Relaxed structures from a DFT study of these cases:
- a 2-atom Sb cluster on bare WC(0001), ending in W
- a single Sb adatom on bare WC(0001), ending in W
- a 3-atom Sb cluster on bare WC(0001), ending in W
- a 4-atom Sb cluster on bare WC(0001), ending in W

They can include metastable forms and reference structures, such as a clean host or a free molecule. Learned potentials proposed many of the starting structures, and made any amorphous part.

A slab (C36Sb3W48), relaxed in PBEsol with the first 36 atoms held:
87
Lattice="10.0706 0 0 -5.0353 8.7213 0 0 0 27" pbc="T T F"
W 0 0 2
W 5.035 0 2
W 2.518 1.454 2
W 7.553 1.454 2
W 0 2.907 2
W 5.035 2.907 2
W -2.518 4.361 2
W 2.518 4.361 2
W 0 5.814 2
W 5.035 5.814 2
W -2.518 7.268 2
W 2.518 7.268 2
C 1.678 0 3.416
C 6.714 0 3.416
C -0.839 1.454 3.416
C 4.196 1.454 3.416
C 1.678 2.907 3.416
C 6.714 2.907 3.416
C -0.839 4.361 3.416
C 4.196 4.361 3.416
C -3.357 5.814 3.416
C 1.678 5.814 3.416
C -0.839 7.268 3.416
C 4.196 7.268 3.416
W 0 0 4.833
W 5.035 0 4.833
W 2.518 1.454 4.833
W 7.553 1.454 4.833
W 0 2.907 4.833
W 5.035 2.907 4.833
W -2.518 4.361 4.833
W 2.518 4.361 4.833
W 0 5.814 4.833
W 5.035 5.814 4.833
W -2.518 7.268 4.833
W 2.518 7.268 4.833
C 1.676 0.001 6.247
C 6.712 0.003 6.247
C 1.675 2.904 6.245
C -0.839 4.364 6.247
C 4.198 4.358 6.245
C -3.352 5.815 6.245
C 1.679 5.812 6.242
C 4.198 7.267 6.242
C -0.841 1.454 6.253
C 4.196 1.454 6.25
C 6.714 2.908 6.25
C -0.839 7.269 6.253
W 2.517 4.357 7.647
W 5.039 5.813 7.647
W 2.519 7.265 7.65
W -0.001 0.002 7.662
W 2.519 1.454 7.664
W 7.556 1.455 7.665
W -0.002 2.909 7.664
W 5.036 2.906 7.664
W 7.552 4.36 7.664
W -0.001 5.817 7.662
W -2.518 7.271 7.664
W -0.002 8.719 7.665
C 1.673 0.024 9.078
C -0.826 1.459 9.124
C 4.188 1.455 9.113
C 1.682 2.898 9.084
C 6.716 2.915 9.113
C -0.857 4.377 9.078
C 4.188 4.375 9.065
C -3.35 5.807 9.084
C 1.697 5.815 9.07
C -0.851 7.259 9.124
C 4.186 7.252 9.07
C 1.688 8.705 9.075
W 2.485 1.46 10.45
W -2.506 4.393 10.45
W 2.532 4.356 10.416
W 5.032 5.8 10.416
W 2.544 7.223 10.424
W 5.083 0.02 10.451
W 7.512 1.423 10.451
W 5.018 2.938 10.462
W 0.013 2.974 10.462
W 0.05 5.785 10.454
W -2.582 7.291 10.462
W 5.036 8.663 10.454
Sb -0.767 1.505 12.628
Sb -0.92 7.231 12.628
Sb 5.832 1.526 12.722

A slab (C36Sb4W48), relaxed in r2SCAN+rVV10 with the first 36 atoms held:
88
Lattice="10.0706 0 0 -5.0353 8.7213 0 0 0 27" pbc="T T F"
W 0 0 2
W 5.035 0 2
W 2.518 1.454 2
W 7.553 1.454 2
W 0 2.907 2
W 5.035 2.907 2
W -2.518 4.361 2
W 2.518 4.361 2
W 0 5.814 2
W 5.035 5.814 2
W -2.518 7.268 2
W 2.518 7.268 2
C 1.678 0 3.416
C 6.714 0 3.416
C -0.839 1.454 3.416
C 4.196 1.454 3.416
C 1.678 2.907 3.416
C 6.714 2.907 3.416
C -0.839 4.361 3.416
C 4.196 4.361 3.416
C -3.357 5.814 3.416
C 1.678 5.814 3.416
C -0.839 7.268 3.416
C 4.196 7.268 3.416
W 0 0 4.833
W 5.035 0 4.833
W 2.518 1.454 4.833
W 7.553 1.454 4.833
W 0 2.907 4.833
W 5.035 2.907 4.833
W -2.518 4.361 4.833
W 2.518 4.361 4.833
W 0 5.814 4.833
W 5.035 5.814 4.833
W -2.518 7.268 4.833
W 2.518 7.268 4.833
C -0.839 1.457 6.249
C 1.682 2.905 6.249
C 6.717 2.909 6.249
C 4.196 4.357 6.25
C 6.71 5.816 6.249
C -3.36 8.72 6.249
C 4.197 1.451 6.258
C -0.838 4.363 6.258
C 1.677 5.816 6.255
C -0.837 7.268 6.255
C 4.193 7.268 6.258
C 1.677 8.72 6.255
W 5.035 0.001 7.675
W 10.066 0 7.665
W 2.52 1.449 7.665
W 7.553 1.454 7.666
W 0.003 2.912 7.665
W 5.038 2.903 7.665
W -2.515 4.365 7.665
W 2.518 4.361 7.666
W -0.001 5.813 7.675
W 5.03 5.814 7.665
W -2.518 7.268 7.666
W 2.519 7.268 7.675
C 6.721 0.013 9.114
C 4.189 1.465 9.135
C 9.212 1.474 9.08
C 1.706 2.913 9.081
C 6.741 2.901 9.08
C -0.846 4.349 9.134
C 4.177 4.34 9.081
C -3.365 5.841 9.08
C 1.686 5.802 9.115
C -0.854 7.268 9.115
C 4.209 7.268 9.135
C -3.366 8.694 9.081
W 0 0.059 10.467
W 2.467 1.424 10.467
W 7.579 1.499 10.456
W 0.05 2.878 10.467
W 5.086 2.936 10.467
W 2.544 4.316 10.457
W 7.502 4.39 10.467
W 0.018 5.846 10.483
W 5.035 5.755 10.467
W -2.57 7.268 10.456
W 2.48 7.268 10.483
W 0.019 8.689 10.483
Sb 4.097 1.622 12.654
Sb -0.938 4.189 12.654
Sb 4.391 7.267 12.654
Sb 0.837 7.265 12.781

A slab (C36Sb4W48), relaxed in RPBE with the first 36 atoms held:
88
Lattice="10.0706 0 0 -5.0353 8.7213 0 0 0 27" pbc="T T F"
W 0 0 2
W 5.035 0 2
W 2.518 1.454 2
W 7.553 1.454 2
W 0 2.907 2
W 5.035 2.907 2
W -2.518 4.361 2
W 2.518 4.361 2
W 0 5.814 2
W 5.035 5.814 2
W -2.518 7.268 2
W 2.518 7.268 2
C 1.678 0 3.416
C 6.714 0 3.416
C -0.839 1.454 3.416
C 4.196 1.454 3.416
C 1.678 2.907 3.416
C 6.714 2.907 3.416
C -0.839 4.361 3.416
C 4.196 4.361 3.416
C -3.357 5.814 3.416
C 1.678 5.814 3.416
C -0.839 7.268 3.416
C 4.196 7.268 3.416
W 0 0 4.833
W 5.035 0 4.833
W 2.518 1.454 4.833
W 7.553 1.454 4.833
W 0 2.907 4.833
W 5.035 2.907 4.833
W -2.518 4.361 4.833
W 2.518 4.361 4.833
W 0 5.814 4.833
W 5.035 5.814 4.833
W -2.518 7.268 4.833
W 2.518 7.268 4.833
C -0.839 1.457 6.268
C 4.197 1.452 6.276
C 1.682 2.906 6.268
C 6.717 2.909 6.268
C -0.838 4.363 6.276
C 4.196 4.357 6.269
C 1.677 5.817 6.273
C 6.71 5.816 6.268
C -0.836 7.268 6.273
C 4.194 7.268 6.276
C -3.36 8.719 6.268
C 1.677 8.719 6.273
W 5.035 0.001 7.71
W 10.067 -0.001 7.7
W 2.52 1.451 7.7
W 7.552 1.453 7.7
W 0.001 2.911 7.7
W 5.037 2.903 7.7
W -2.515 4.364 7.7
W 2.517 4.362 7.7
W 0 5.814 7.71
W 5.031 5.815 7.7
W -2.516 7.268 7.7
W 2.519 7.268 7.71
C 9.213 1.472 9.133
C 1.703 2.914 9.133
C 6.738 2.901 9.133
C 4.178 4.343 9.133
C -3.363 5.839 9.133
C -3.363 8.697 9.133
C 6.719 0.01 9.167
C 4.19 1.464 9.187
C -0.845 4.35 9.187
C 1.684 5.804 9.167
C -0.851 7.268 9.167
C 4.208 7.268 9.187
W 0.003 0.055 10.534
W 2.468 1.429 10.534
W 7.576 1.494 10.522
W 0.047 2.877 10.534
W 5.082 2.937 10.534
W 2.541 4.321 10.522
W 7.504 4.386 10.534
W 5.038 5.759 10.534
W -2.564 7.268 10.522
W 0.017 5.844 10.554
W 2.483 7.268 10.554
W 0.017 8.692 10.554
Sb 4.102 1.617 12.768
Sb -0.933 4.197 12.768
Sb 4.384 7.268 12.768
Sb 0.839 7.268 12.903

A slab (C36Sb4W48), relaxed in PBEsol with the first 36 atoms held:
88
Lattice="10.0706 0 0 -5.0353 8.7213 0 0 0 27" pbc="T T F"
W 0 0 2
W 5.035 0 2
W 2.518 1.454 2
W 7.553 1.454 2
W 0 2.907 2
W 5.035 2.907 2
W -2.518 4.361 2
W 2.518 4.361 2
W 0 5.814 2
W 5.035 5.814 2
W -2.518 7.268 2
W 2.518 7.268 2
C 1.678 0 3.416
C 6.714 0 3.416
C -0.839 1.454 3.416
C 4.196 1.454 3.416
C 1.678 2.907 3.416
C 6.714 2.907 3.416
C -0.839 4.361 3.416
C 4.196 4.361 3.416
C -3.357 5.814 3.416
C 1.678 5.814 3.416
C -0.839 7.268 3.416
C 4.196 7.268 3.416
W 0 0 4.833
W 5.035 0 4.833
W 2.518 1.454 4.833
W 7.553 1.454 4.833
W 0 2.907 4.833
W 5.035 2.907 4.833
W -2.518 4.361 4.833
W 2.518 4.361 4.833
W 0 5.814 4.833
W 5.035 5.814 4.833
W -2.518 7.268 4.833
W 2.518 7.268 4.833
C -0.839 1.457 6.245
C 1.681 2.905 6.245
C 6.717 2.909 6.245
C 4.196 4.357 6.245
C 1.678 5.816 6.248
C 6.71 5.816 6.245
C -0.838 7.268 6.248
C -3.36 8.72 6.244
C 1.678 8.72 6.248
C 4.197 1.452 6.252
C -0.839 4.362 6.252
C 4.194 7.268 6.252
W 5.034 0.002 7.663
W 10.067 0 7.658
W 2.519 1.45 7.658
W 7.553 1.454 7.658
W 0.002 2.91 7.658
W 5.037 2.904 7.658
W -2.516 4.364 7.658
W 2.518 4.361 7.657
W -0.001 5.812 7.663
W 5.032 5.814 7.658
W -2.518 7.268 7.657
W 2.52 7.268 7.663
C 6.722 0.015 9.095
C 4.189 1.466 9.12
C 9.212 1.471 9.072
C 1.703 2.915 9.072
C 6.738 2.899 9.072
C -0.846 4.349 9.12
C 4.177 4.343 9.072
C -3.362 5.84 9.072
C 1.687 5.799 9.095
C -0.857 7.268 9.095
C 4.21 7.268 9.12
C -3.362 8.696 9.072
W 0.004 0.056 10.45
W 2.467 1.429 10.45
W 7.575 1.491 10.442
W 0.047 2.876 10.45
W 5.082 2.939 10.45
W 2.539 4.322 10.442
W 7.502 4.386 10.45
W 5.039 5.758 10.45
W -2.562 7.268 10.441
W 0.02 5.849 10.454
W 2.478 7.268 10.454
W 0.02 8.687 10.454
Sb 4.136 1.557 12.625
Sb -0.897 4.258 12.624
Sb 4.314 7.267 12.624
Sb 0.84 7.27 12.758
